1. Y3IrPd2Al3 (P31m), Pt substituting for Pd, 1 in 6: r2SCAN+SOC density of electronic states g(E) within roughly 0.4 eV on either side of the Fermi level 0.639 states/eV per atom